{"compound": "sulphotsumoite (Bi3Te2S)", "method": "r2SCAN+rVV10", "LSPR quality factor −ε′/ε″ (λ = 1550 nm)": 0.00, "R at 1550 nm [%]": 50, "ΔR between polarizations at 1550 nm [points]": 4}